First-principles data

SiTe3(010) (Pnma, #62)
functional: RPBE
remark: relaxed again to a c axis 20% longer than its try's
adsorption energy of H by RPBE: -0.37 eV

ScHf9N12 (P2/m), (310) surface, slab: large
functional: RPBE
adsorption energy of H by RPBE: -0.15 eV
adsorption energy of S by RPBE: -1.01 eV
adsorption energy of H less that of S by RPBE: 0.86 eV